- La₆MgGe₂S₁₄ in P3: r²SCAN heat capacity per unit mass at constant volume and 298 K 0.362 J g⁻¹ K⁻¹
- Ba3SnTeS4 in Cmcm: r2SCAN+rVV10 heat capacity per unit mass at constant volume and 298 K 0.270 J g⁻¹ K⁻¹
- chalcopyrite CdGeP₂: r²SCAN heat capacity per unit mass at constant volume and 298 K 0.360 J g⁻¹ K⁻¹
- Ca2GeBr6 in P-31m: r2SCAN+rVV10 heat capacity per unit mass at constant volume and 298 K 0.344 J g⁻¹ K⁻¹